actinium oxybromide (space group P4/nmm, #129), T/K = 600 | r²SCAN | frequency ω at which the normalized cumulative κ_L of 100 nm grains reaches 50% 65 cm⁻¹ | frequency ω at which the normalized cumulative κ_L of 100 nm grains reaches 90% 329 cm⁻¹
ZnPd₂PtO₆ (space group Cmmm, #65) | r2SCAN + spin-orbit coupling (remark: The undoped crystal's own electrons and holes change the coefficient by 10 μV/K or more up to 10²⁰ per cm³ at 300 K, up to 10²¹ at 600 K and up to 10²¹ at 900 K, and the second set's often at heavier doping and lower temperature too. Those values hang on the overlap, and on giving electrons and holes the same relaxation time. r2SCAN can close a real gap. HSE06 gives these bands a gap of 0.11 eV) | undoped Seebeck coefficient at 300 K in the density-of-states scattering model 26 uV/K | undoped Seebeck coefficient at 600 K in the density-of-states scattering model 134 uV/K | undoped Seebeck coefficient at 900 K in the density-of-states scattering model 171 uV/K